r2SCAN+rVV10 gives the reaction O-H* + Si2Cl6 → O-Si(SiCl3)Cl2* + HCl (first ligand exchange; SiCl3 = trichlorosilyl) on α-quartz SiO2(10-10) with 7.6 vicinal silanols per nm² (lateral cell size 1.31 nm²) a calculated E_gap (thin slab, incl. surface states, before reaction) of 6.44 eV and a calculated energy gap of the reacted thin slab including surface states once any gaseous product has left of 6.03 eV.